DFT results

compound; symmetry; method; permittivity at 633 nm (ε1); permittivity at 633 nm (ε2)
Nb3As2; P4/m; DFT (r2SCAN); -0.06; 21
Co4IrGa5; P4/mmm; DFT (r2SCAN); 2.5; 17
Co3Pt; I4/mmm; DFT (r2SCAN); -9.7; 22
YPd9Zn2; P4/mmm; DFT (r2SCAN); 0.95; 19
Zr3Rh2Ga4; P-6; DFT (r2SCAN); 2.7; 28
Ti4Nb4Rh; I4/mmm; DFT (r2SCAN); -7.6; 26
Heusler Pd2HfAl; Fm-3m; DFT (r2SCAN); -3.8; 7.2
SrPd3Ge; Imma; DFT (r2SCAN); 0.41; 17
MgTiRh2; Fm-3m; DFT (r2SCAN); 2.2; 14
YSc5Ag4; P4/mmm; DFT (r2SCAN); -3.2; 10
VPt5Ge; P4/mmm; DFT (r2SCAN); 13; 37
Y2MgPd2; Immm; DFT (r2SCAN); -7.0; 12
Eu3InP3; Pnma; r2SCAN+rVV10; 9.7; 3.3
Zr5AuIn4; P4/mmm; DFT (r2SCAN); 2.5; 16
Y2Pd2In; P4/mbm; DFT (r2SCAN); -2.3; 14
AgPoBr4; Cccm; r2SCAN+rVV10; -0.33; 1.4
Ba3CaMg8; R3m; DFT (r2SCAN); -12; 8.0
Y2Rh5GeB2; P4/mbm; DFT (r2SCAN); 6.7; 18
Ca4Ag2O; I4/mmm; DFT (r2SCAN); -7.2; 7.2
FePd5Au2; I4/mmm; DFT (r2SCAN); -10; 19
Mg5AuZn4; P4/mmm; DFT (r2SCAN); -31; 10
K2CdSb2; C2/m; r2SCAN+rVV10; 11; 7.1
Ag3Zn2Al; P4/mmm; DFT (r2SCAN); -7.3; 21
BaPtSn2; R-3m; DFT (r2SCAN); 0.74; 9.3